Simulation summary

HSE06 run on LiCuInAlTe₄ [I-4, no. 82], +3% uniaxial strain along [110], other dimensions held finished: calculated direct band gap = 1.964 eV